Formula; Space group; Case; Functional; Remark; Result
WMo3ReS10; Cm; -; BEEF-vdW; doubtful: it includes the strain energy of another functional's geometry; formation energy per atom -0.75 eV atom⁻¹
Ba2Au3Si; Pmm2; -; r2SCAN+rVV10+SOC; -; DOS within ~0.4 eV of EF 0.521 states/eV per atom
AlAg2; P-62m; neutral Ag antisite on the Al site (Ag_Al) (site 2 of 2), supercell size: 27 atoms, chemical potential limit: Al-rich; r2SCAN; doubtful; ΔEf -0.10 eV
ordered Hf0.5Ti0.5N; P6_3/mmc; neutral Ti monovacancy (V_Ti), 32-atom host supercell; HSE06; -; DOS within ~0.4 eV of EF 0.155 states/eV per atom
Sn4Cu3AuSr2; P-4m2; neutral Sr monovacancy (V_Sr), supercell size: 30 atoms, reference: pure elements; PET-MAD-S 1.6 (machine-learned potential); -; ΔEf 3.36 eV
iridium diphosphide (IrP2); P2_1/c; (010) surface plane, 14.5 Å thin film; r2SCAN; -; E_vac − E_CBM 5.09 eV
ordered HgSe0.5Te0.5; R3m; neutral Se antisite on the Hg site (Se_Hg) (next to 4 Te), 32-atom host supercell; HSE06; -; "calculated largest spacing between adjacent energy levels near the Fermi level 0.372 eV; calculated HOMO-LUMO energy gap ΔEHL 0.372 eV"
trigonal barium disilicide (10-11); -; 11.6 Å thin film; LDA; doubtful: it includes the strain energy of another functional's geometry; surface formation energy 0.67 J/m^2